GGA-PBEsol run on MgNb2S6 (C2/m) finished: polycrystalline shear wave velocity = 1.968 km/s, elastic-constant Debye temperature T_D = 223.9 K
GGA-PBEsol run on K3Al2GaSb3H3 (No. 8) finished: polycrystalline shear wave velocity = 2.205 km/s, elastic-constant Debye temperature T_D = 248.2 K
GGA-PBEsol run on YRhPtAu (Pmmm) finished: polycrystalline shear wave velocity = 2.291 km/s, elastic-constant Debye temperature T_D = 296.8 K
MACE-MPA-0 (machine-learned potential) run on Cu4Co4Pt2MnNi (No. 139) finished: polycrystalline shear wave velocity = 2.720 km/s, elastic-constant Debye temperature T_D = 388.3 K
GGA-PBEsol run on CdHg2Zn2S5 (No. 44) finished: polycrystalline shear wave velocity = 1.918 km/s, elastic-constant Debye temperature T_D = 227.2 K
MACE-MPA-0 (machine-learned potential) run on PdPt7Ge2 (No. 8) finished: polycrystalline shear wave velocity = 1.835 km/s, elastic-constant Debye temperature T_D = 242.2 K
r²SCAN run on GeSi4 (No. 12) finished: polycrystalline shear wave velocity = 4.742 km/s, elastic-constant Debye temperature T_D = 569.2 K
HSE run on Y2Co2SiGe (Imma) finished: polycrystalline shear wave velocity = 3.311 km/s, elastic-constant Debye temperature T_D = 418.0 K
GGA-PBEsol run on GaAl5N5As (No. 146) finished: polycrystalline shear wave velocity = 4.676 km/s, elastic-constant Debye temperature T_D = 673.0 K
r²SCAN run on SnPbC3Si3 (Pm) finished: polycrystalline shear wave velocity = 2.463 km/s, elastic-constant Debye temperature T_D = 323.0 K
r²SCAN run on germanium (No. 63) finished: polycrystalline shear wave velocity = 2.924 km/s, elastic-constant Debye temperature T_D = 330.9 K; vs experiment: Ge (Fd-3m): transverse speed of sound 3.18 km/s (298 K, quasi-isotropic), Debye temperature 362 K (value at 0 K)
MACE-MPA-0 (machine-learned potential) run on HfZr3Sb2 (No. 1) finished: polycrystalline shear wave velocity = 2.204 km/s, elastic-constant Debye temperature T_D = 261.2 K
MACE-MPA-0 (machine-learned potential) run on Au6Sn2BiSb3 (No. 38) finished: polycrystalline shear wave velocity = 1.016 km/s, elastic-constant Debye temperature T_D = 118.2 K
GGA-PBEsol run on Rb2CuAuC4 (No. 47) finished: polycrystalline shear wave velocity = 1.927 km/s, elastic-constant Debye temperature T_D = 218.3 K
GGA-PBEsol run on Ba4SeS3I4 (No. 5) finished: polycrystalline shear wave velocity = 1.432 km/s, elastic-constant Debye temperature T_D = 145.0 K
MACE-MPA-0 (machine-learned potential) run on IrRhPt10 (I4/mmm) finished: polycrystalline shear wave velocity = 1.813 km/s, elastic-constant Debye temperature T_D = 244.8 K